Computed values

| Compound | System | Method | Remark | Initial-state C 1s XPS shift produced by the defect at a single atomic site 0.5 Å from its center [eV] | Change in C 1s binding energy on introducing the defect (initial-state model, single atom, lower in value of 2 kinds of site 1.7 Å from the defect centre) [eV] | Initial-state contribution to the defect-induced C 1s binding-energy shift ΔE_B, averaged over 2 atoms 1.7 Å from the defect center (algebraically higher of 2 distinct shifts at that distance) [eV] | Mean initial-state Si 2p core-level shift (CLS) in binding energy due to the defect for 5 atoms at 3.0 Å from its centre (lower in value of 2 inequivalent sets there) [eV] | Defect-induced Si 2p core-level binding energy shift (initial-state approximation, single atom at 3.0 Å from the defect centre, higher-valued of 2 groups there) [eV] | Mean initial-state Si 2p core-level shift (CLS) in binding energy due to the defect for 2 atoms at 3.1 Å from its centre (lower in value of 2 inequivalent sets there) [eV] |
|---|---|---|---|---|---|---|---|---|---|
| 4H-SiC/SiO2 heterostructure formed on the polar faces | Si vacancy (charge +1; spin moment 1 μB; 3.8 Å into the 4H-SiC from the interface at the C face (000-1) of 4H-SiC; nearest its centre are C at 0.5 Å, C at 1.7 Å and C at 1.7 Å) in a stack | PBEsol on HSE06 geometries | atoms' shifts narrowly missed their lab check; one small model of the interface; atoms move off their sites | 2.76 | 1.04 | 1.13 | 0.41 | 0.46 | 0.24 |